Calculations on a neutral Se monovacancy (site 2 of 3) in HgZn5S3Se3 (space group Pmm2, No. 25) (24-atom cell) with HSEsol+SOC yield a computed largest Eg near the Fermi energy of 1.549 eV and a computed gap between the highest occupied and lowest unoccupied levels of 1.549 eV. Calculations on a neutral Sb-on-vanadium antisite in V4Co5Sb5 (space group I-4, No. 82) (28-atom cell) with r2SCAN+rVV10 yield a computed largest Eg near the Fermi energy of 0.729 eV and a computed gap between the highest occupied and lowest unoccupied levels of 0.729 eV. With DD-RSH-CAM, we obtain for Ag2Ga2Se3Te (space group C2, No. 5) a computed largest Eg near the Fermi energy of 1.645 eV and a computed gap between the highest occupied and lowest unoccupied levels of 1.645 eV. With HISS, we obtain for Na2H6N4C4O5F (space group Cm, No. 8) (close pair) a computed largest Eg near the Fermi energy of 3.747 eV and a computed gap between the highest occupied and lowest unoccupied levels of 3.747 eV. Calculations on Si substituting for Al (site 4 of 6) in Al3AsSb2 (space group Pm, No. 6) (1 in 12) with HSE06 yield a computed largest Eg near the Fermi energy of 0.486 eV and a computed gap between the highest occupied and lowest unoccupied levels of 0.000 eV. With r2SCAN+rVV10, we obtain for Cr substituting for Cu in AgCu2BiF8 (space group I422, No. 97) (1 in 4) (remark: doubtful: the moment doesn't fit the electron count, so bands are partly filled on this k-mesh) a computed largest Eg near the Fermi energy of 2.130 eV and a computed gap between the highest occupied and lowest unoccupied levels of 0.000 eV. Calculations on Pb substituting for W in scheelite-type barium tungsten oxide (space group I4_1/a, No. 88) (12.5% Pb) with HSE06 yield a computed largest Eg near the Fermi energy of 2.032 eV, a computed gap between the highest occupied and lowest unoccupied levels of 1.357 eV, a total spin magnetic moment of the cell of 2 μB and a largest local spin magnetic moment μ_spin of 0.820 μB. With evGW@r2SCAN, we obtain for F substituting for O (site 3 of 3) in NaPb2O6I (space group P2_1/c, No. 14) (1 in 24) a computed largest Eg near the Fermi energy of 2.672 eV and a computed gap between the highest occupied and lowest unoccupied levels of 2.672 eV. With HISS, we obtain for HfTi3O8 (space group Cm, No. 8) a computed largest Eg near the Fermi energy of 4.568 eV and a computed gap between the highest occupied and lowest unoccupied levels of 4.568 eV. With r2SCAN0, we obtain for a neutral Ga vacancy (site 2 of 4) in InGa4P5 (space group R3m) (30-atom cell) a computed largest Eg near the Fermi energy of 1.628 eV and a computed gap between the highest occupied and lowest unoccupied levels of 0.000 eV. Calculations on Ti2Pt2InSb (space group I-42d, No. 122) with PBEsol yield a computed largest Eg near the Fermi energy of 0.740 eV and a computed gap between the highest occupied and lowest unoccupied levels of 0.740 eV. Calculations on S substituting for Te in PbCdSeTe (space group R3m, No. 160) (1 in 7) with HSE06 yield a computed largest Eg near the Fermi energy of 1.990 eV and a computed gap between the highest occupied and lowest unoccupied levels of 1.990 eV.